Simulation summary

tetragonal ordered Hf0.25Ti0.75O2 in P-4m2
functional: HSE06+D3
V/N: 12 Å^3/atom

orthorhombic HgZn2S3 in Imm2, wavelength: 405, thickness: 500, diameter: 20, bias: 1.2, gap: HSE06, bands: semilocal
functional: HSE06, with r2SCAN's spin-orbit correction
calculated energy gap of the photodiode's absorbing layer: 2.00 eV